phonons alone in r2SCAN, at 300 K gives D022 VNi3 an electronic mean free path ℓ at room temperature from r²SCAN, with any spin–orbit coupling correction included of 9.7 nm and an intrinsic (phonon-limited) resistivity ρ at room temperature of 13.65 μΩ-cm.
r2SCAN+U gives RaCr2O6 (C2/m) an elastic shear modulus of 28 GPa and a tensile modulus of 69 GPa.